Task: estimate the HSE06 result for Ba$_4$SbI$_4$Cl (space group Immm) (remark: doubtful: the cell and its end members may not have kept one structure).
Answer: ΔH$_{mix}$ relative to Ba$_4$SbI$_5$ (C2/m) and Ba$_4$SbCl$_5$ (C2/m) 23.83 meV per atom